{"compound": "perovskite (CaTiO3)_8 containing 1 substitutional Pb at Ca positions", "system": "unstressed", "method": "DFT (PBEsol)", "remark": "not checked against measurements; the perovskite cell's tilts and polarity may come from its cation order", "total energy minus the combined energy of 0.875 CaTiO3 and 0.125 PbTiO3, each in the perovskite structure [meV per formula unit]": 47.8}